Calculations on TiSnPtS<sub>4</sub>Se<sub>2</sub> (#8) with PBE0 (remark: doubtful: it includes the strain energy of another functional's geometry) yield a mixing energy relative to Sn<sub>2</sub>PtS<sub>4</sub>Se<sub>2</sub> and Ti<sub>2</sub>PtS<sub>4</sub>Se<sub>2</sub> in the Cm structure of 16.00 meV per atom.